Computed values

We ran HSE06@PBE on a thin (10-10)-oriented layer of H6MgSr2 (thickness: approx. 9 Å, indexing: ordered cell, substitution: I for outermost H) and found that its CBM depth below vacuum is 2.71 eV. We ran DFT-LDA on a sheet of WSSe [P-3m1] (4 layers) and found that its CBM depth below vacuum is 5.17 eV. We ran optB88-vdW on a 2D sheet of MoTe4W [Pmmn, no. 59] (1L nanosheet) and found that its CBM depth below vacuum is 3.33 eV. When a thin (0001)-oriented layer of LiNbO3 (t ≈ 9 Å, outermost Li atoms replaced with Na) is calculated with DFT (PBE), the CBM depth below vacuum is 0.74 eV.